First-principles data

W$_2$Mo (I4/mmm, tetragonal), using the NbW$_2$ cell parameters | r2SCAN | density of states within about 0.2 eV of the Fermi level: 0.479 states/eV per atom | mean Fermi velocity: 7.327 10⁵ m/s | Drude plasma energy (mean over directions): 7.276 eV | Drude plasma energy (in the basal plane): 7.282 eV | Drude plasma energy (along c): 7.266 eV | resistivity times mean free path, ρλ (mean over directions): 8.537 10⁻¹⁶ Ω m²